Computed values

- Ge<sub>2</sub>Se<sub>3</sub> in R-3m, No. 166: r2SCAN+rVV10 crystal density 5.73 g/cm^3, energy relative to the most stable decomposition products 72 meV/atom, cohesive energy per atom 3.44 eV atom⁻¹, total density of states (TDOS) at E<sub>F</sub> 0.44 per eV per atom
- CdZn2Sb3 in P21/c: r2SCAN meta-GGA crystal density 6.19 g/cm^3, cohesive energy per atom 2.01 eV atom⁻¹
- Al3CrS6 in R3: r2SCAN meta-GGA crystal density 3.06 g/cm^3, energy relative to the most stable decomposition products 38 meV/atom, cohesive energy per atom 4.37 eV atom⁻¹
- Cs<sub>3</sub>RbPb<sub>2</sub>Si<sub>2</sub> in I-4c2, No. 120: r2SCAN meta-GGA crystal density 4.64 g/cm^3, cohesive energy per atom 2.47 eV atom⁻¹
- BeGa<sub>2</sub>O<sub>4</sub> in I-42d, No. 122: DFT (PBEsol) crystal density 5.01 g/cm^3, energy relative to the most stable decomposition products 45 meV/atom
- SrFe<sub>3</sub>NiP<sub>12</sub> in R-3, No. 148: r2SCAN meta-GGA crystal density 4.77 g/cm^3, energy relative to the most stable decomposition products -15 meV/atom, cohesive energy per atom 4.12 eV atom⁻¹, total density of states (TDOS) at E<sub>F</sub> 0.02 per eV per atom
- Cs2VO3 in Cmcm: r2SCAN+U crystal density 4.44 g/cm^3, energy relative to the most stable decomposition products 67 meV/atom
- YBi<sub>2</sub>AlO<sub>6</sub> in R3, No. 146: r2SCAN meta-GGA crystal density 7.74 g/cm^3, energy relative to the most stable decomposition products 121 meV/atom, cohesive energy per atom 5.28 eV atom⁻¹
- Ac<sub>2</sub>ScAlO<sub>6</sub> in C2/m, No. 12: r2SCAN meta-GGA crystal density 8.20 g/cm^3, energy relative to the most stable decomposition products 3 meV/atom, cohesive energy per atom 6.88 eV atom⁻¹
- B2 TiRu in Pm-3m: r2SCAN meta-GGA crystal density 8.58 g/cm^3, energy relative to the most stable decomposition products -266 meV/atom, cohesive energy per atom 6.33 eV atom⁻¹, total density of states (TDOS) at E<sub>F</sub> 0.23 per eV per atom
- Sb<sub>3</sub>AsO<sub>6</sub> in P2<sub>1</sub>, No. 4: r2SCAN+rVV10 crystal density 5.33 g/cm^3, energy relative to the most stable decomposition products 18 meV/atom, cohesive energy per atom 4.26 eV atom⁻¹
- LaCu<sub>3</sub>Au<sub>2</sub> in P6/mmm, No. 191: r2SCAN meta-GGA crystal density 11.21 g/cm^3, energy relative to the most stable decomposition products 85 meV/atom, cohesive energy per atom 4.09 eV atom⁻¹, total density of states (TDOS) at E<sub>F</sub> 0.50 per eV per atom
- iron orthoniobate in C2/m, No. 12: r2SCAN+U crystal density 4.60 g/cm^3
- Mn<sub>3</sub>Al in Pm-3m, No. 221: r2SCAN meta-GGA crystal density 5.68 g/cm^3, energy relative to the most stable decomposition products 41 meV/atom, cohesive energy per atom 3.46 eV atom⁻¹, total density of states (TDOS) at E<sub>F</sub> 0.70 per eV per atom
- ScGe3 in Pm-3m: r2SCAN meta-GGA crystal density 6.05 g/cm^3, energy relative to the most stable decomposition products 227 meV/atom, cohesive energy per atom 4.14 eV atom⁻¹, total density of states (TDOS) at E<sub>F</sub> 0.55 per eV per atom
- YSc<sub>5</sub>N<sub>6</sub> in C2/m, No. 12: r2SCAN meta-GGA crystal density 4.61 g/cm^3, energy relative to the most stable decomposition products 39 meV/atom, cohesive energy per atom 6.52 eV atom⁻¹
- Mn3FeNi6 in Cm: r2SCAN meta-GGA crystal density 8.11 g/cm^3, energy relative to the most stable decomposition products 64 meV/atom, cohesive energy per atom 4.39 eV atom⁻¹, total density of states (TDOS) at E<sub>F</sub> 0.54 per eV per atom
- MgMnPd in P4/nmm, No. 129: r2SCAN meta-GGA crystal density 6.47 g/cm^3, cohesive energy per atom 3.46 eV atom⁻¹, total density of states (TDOS) at E<sub>F</sub> 0.43 per eV per atom
- IrPd<sub>2</sub>Ag in P4/mmm, No. 123: r2SCAN meta-GGA crystal density 13.91 g/cm^3, energy relative to the most stable decomposition products 135 meV/atom, cohesive energy per atom 4.45 eV atom⁻¹, total density of states (TDOS) at E<sub>F</sub> 0.80 per eV per atom
- In<sub>2</sub>SeS in R3m, No. 160: r2SCAN+rVV10 crystal density 5.07 g/cm^3, energy relative to the most stable decomposition products 13 meV/atom, cohesive energy per atom 3.44 eV atom⁻¹
- diplatinum silicide in Fm-3m, No. 225: DFT (PBEsol) crystal density 15.18 g/cm^3, total density of states (TDOS) at E<sub>F</sub> 0.68 per eV per atom; vs lab value: Pt2Si (α, ZrH2 type, I4/mmm): density 15.196 g/cm³ (at 34 at.% Si, X-ray density)
- Zr<sub>2</sub>Nb in P-3m1, No. 164: r2SCAN meta-GGA crystal density 7.21 g/cm^3, energy relative to the most stable decomposition products 120 meV/atom, cohesive energy per atom 5.82 eV atom⁻¹, total density of states (TDOS) at E<sub>F</sub> 1.62 per eV per atom
- NbMnB<sub>4</sub> in Immm, No. 71: r2SCAN meta-GGA crystal density 5.94 g/cm^3, energy relative to the most stable decomposition products 68 meV/atom, cohesive energy per atom 6.24 eV atom⁻¹, total density of states (TDOS) at E<sub>F</sub> 0.26 per eV per atom
- NiPt<sub>2</sub>Sn<sub>4</sub> in R-3m, No. 166: r2SCAN meta-GGA crystal density 10.78 g/cm^3, energy relative to the most stable decomposition products 25 meV/atom, cohesive energy per atom 4.56 eV atom⁻¹, total density of states (TDOS) at E<sub>F</sub> 0.32 per eV per atom